Computed values

We ran r²SCAN on a Ti_i center in m-HfO2 (net spin 0 μB at charge +2 and 1 μB at charge +1) (remark: the spin is unsure; a lower electronic state was found; the host also self-traps holes; such barriers missed their lab check, and real ones can be far lower) and found that its classical hole capture barrier at charge +1 from the configuration coordinate diagram is 2.02 eV and its Marcus activation energy for hole capture by the defect in charge state +1 is 1.94 eV.